Calculated properties

Q: What does PBE give for a neutral Ni-on-Al antisite in NiCuAl2 (P4/mmm) (32-atom cell, from the pure elements)?
A: The formation energy is 0.34 eV.

Q: What does r2SCAN+D3(BJ) give for neutral antisite In on the Sc sublattice (In_Sc) (site 1 of 2) in Al2InN6Sc2Y (P1) (36-atom cell, chemical potentials of the pure elements) (remark: doubtful: it includes the strain energy of another functional's geometry)?
A: The formation energy is 3.65 eV.